Calculated properties

With r²SCAN+rVV10, we obtain for a Fm-3m Cu(111)/P212121 GeF2(101) stack a shortest distance across of 2.28 Å and an interface dipole of 0.687 eV.

With GGA-PBEsol, we obtain for cubic ordered Zr0.25Ti0.75Re (Im-3m) a magnetic moment of 0.0 μB/atom.

With r²SCAN, we obtain for rhombohedral Hf4Os3Zn (R-3m) a density of 16.23 g/cm³, an energy above competing phases of 13 meV/atom, a cohesive energy of 7.05 eV/atom and a states at Fermi level of 0.15 per eV per atom.

Calculations on a Zr5Ge3/Ge(110) Schottky contact with r²SCAN with HSE06 band edges yield an electron barrier of 0.554 eV and a hole barrier of 0.0989 eV.